First-principles data

manganese aluminum [P4/mmm], up-up-down magnetic order; HSEsol; N(E) within ~0.4 eV of E$_F$ 0.369 states/eV per atom; spin polarisation of the electronic states near the Fermi level -1.02 %; maximum atom-resolved spin moment 3.591 μ_B [experiment: MnAl (τ, P4/mmm): ordered moment = 1.94 μB (for Mn)]